Computed values

1. P-4m2 GaAlAs₂ doped with 1.4×10²¹ cm⁻³ Be (12.5% of the Ga sites), ordered alloy, periodic array of neutral dopants, at the undoped r2SCAN lattice, no spin-orbit coupling: r²SCAN (remark: not checked against measurements) EV − EF 0.278 eV, conduction band edge energy measured from the Fermi level 1.802 eV